Computed values

Ta₂ZnC in R3̄m was studied in PET-MAD-S 1.6 (machine-learned potential) (remark: without LO-TO splitting), where its ω_max(Γ) equals 670 cm^-1.
L21 ZrAu₂In was studied in SevenNet-l3i5 (machine-learned potential) (remark: without LO-TO splitting), where its ω_max(Γ) equals 111 cm^-1.
NiCoO₂ in R3̄m was studied in DFT-LDA (remark: without LO-TO splitting), where its ω_max(Γ) equals 740 cm^-1.
B1 lead monoselenide ((110) biaxial strain, ε = -1%) was studied in rev-vdW-DF2 (remark: without LO-TO splitting), where its ω_max(Γ) equals 61 cm^-1. In experiments on unstrained PbSe (NaCl type, Fm-3m), the zone-centre TO phonon is 44 cm⁻¹ (77 K).
ScNb₂B₄ in Immm was studied in hybrid DFT (HSE06) (remark: without LO-TO splitting), where its ω_max(Γ) equals 746 cm^-1.
VPt in P2₁/m was studied in DFT (PBEsol) (remark: doubtful: it relaxed to a cell whose proportions differ from the given one's by over 8%; without LO-TO splitting), where its ω_max(Γ) equals 265 cm^-1.
Within DFT (PBEsol), Ag₂HSeI in P2₁/m (at the lattice parameters of K₂HSeI) (remark: without LO-TO splitting) is found to have an ω_max(Γ) of 2220 cm^-1.
ZnAl₂SeTe₃ in P1 was studied in PET-MAD-S 1.6+D3(BJ) (machine-learned potential) (remark: without LO-TO splitting), where its ω_max(Γ) equals 350 cm^-1.